{"formula": "Sr2AgHfS5", "sg": "Cmc21", "xc": "DFT-r2SCAN", "bulk modulus B [GPa]": 51}